r²SCAN+rVV10 gives tetragonal (P42/nmc) ZrO2 with Lu on 6.25% of the cation sites and compensating vacancies on 1.56% of the O sites (stress-free, one quasi-random Zr30Lu2O63 cell) a mean Lu charge state from Bader partitioning, positive for electron loss of 2.24 e, a mean Zr charge state from Bader partitioning, positive for electron loss of 2.70 e and a mean O charge state from Bader partitioning, positive for electron loss of -1.35 e.
r²SCAN+rVV10 gives charge-compensated Lu-doped tetragonal ZrO₂ (P42/nmc) with Lu on 6.25% of cation sites and vacancies on 1.56% of O sites (+2% biaxial strain relative to the polar phase's (111) plane, lowest-energy orientation for this phase, one Zr₃₀Lu₂O₆₃ SQS cell) (remark: the tetragonal cell is distorted, and is tetragonal only on average) a mean Lu charge state from Bader partitioning, positive for electron loss of 2.24 e, a mean Zr charge state from Bader partitioning, positive for electron loss of 2.69 e and a mean O charge state from Bader partitioning, positive for electron loss of -1.35 e.
r²SCAN+rVV10 gives Lu/Ta co-doped tetragonal ZrO₂ (P42/nmc) with 6.25% Lu and 6.25% Ta on the cation sites (cell and ions relaxed to zero stress, single Zr₂₈Lu₂Ta₂O₆₄ SQS cell) a mean Lu charge state from Bader partitioning, positive for electron loss of 2.24 e, a mean Zr charge state from Bader partitioning, positive for electron loss of 2.70 e, a mean Ta charge state from Bader partitioning, positive for electron loss of 3.01 e and a mean O charge state from Bader partitioning, positive for electron loss of -1.34 e.
r²SCAN+rVV10 gives tetragonal (P42/nmc) ZrO2 with Lu on 6.25% of the cation sites and Nb on 6.25% of the cation sites (stress-free, one quasi-random Zr28Lu2Nb2O64 cell) a mean Lu charge state from Bader partitioning, positive for electron loss of 2.24 e, a mean Zr charge state from Bader partitioning, positive for electron loss of 2.70 e, a mean Nb charge state from Bader partitioning, positive for electron loss of 2.84 e and a mean O charge state from Bader partitioning, positive for electron loss of -1.34 e.